Simulation summary

Within ωB97M-V//ωB97X-D3(BJ), gaseous SiCl3(NiPr2) (name: trichloro(diisopropylamino)silane) (remark: not checked against measurements) is found to have a VIE of 8.71 eV, an AIE of 8.23 eV, an adiabatic electron affinity of 0.12 eV and a vertical detachment energy of the anion of 2.28 eV.